First-principles data

With GGA-PBEsol, we obtain for a neutral Ag vacancy in Ag2Pd5Te (I4mm) (32-atom cell, from the pure elements) a defect formation energy of 1.07 eV. Calculations on the (010) surface of NiSn2 (Pnma) (6.0 Å film) with LDA (remark: doubtful) yield a density of states within about 0.2 eV of the Fermi energy of 0.681 states/eV per atom. With GGA-PBEsol, we obtain for NbAgRb2S4 (Fddd) an E_form of -1.04 eV/atom. Calculations on the SnAgLu (10-10) surface (P6_3mc) (8.0 Å film) with optB88-vdW (remark: doubtful: it includes the strain energy of another functional's geometry) yield an E_surf of 1.19 J/m^2.